First-principles data

[r2SCAN] Al4BaTe7 [#31]: crystal density = 4.55 g/cc, decomposition energy (negative if stable) = 38 meV/atom, cohesive energy = 3.52 eV/atom